Simulation summary

formula & space group & functional & mass per unit volume [g/cc] & mean nearest-neighbour (NN) spacing [angstrom] & unit-cell edge length a [angstrom] & b-axis lattice constant [angstrom] & unit-cell parameter c [angstrom] & mean Co-site bond distance (CN = 10) [angstrom] \\
\hline
PtCoSi2 & Pmc21 & DFT-PBE & 9.569 & 2.309 & 3.395 & 5.960 & 5.320 & 2.522 \\